Calculated properties

vdW-DF-cx gives the vanadium niobium selenide VNbSe₄ (P6̄m2) (-1.6% biaxial strain in the (0001) plane) a density of states within about 0.2 eV of the Fermi level of 0.639 states/eV per atom, a spin polarisation near the Fermi level of -12.23 % and a largest spin moment on one atom of 0.811 μB.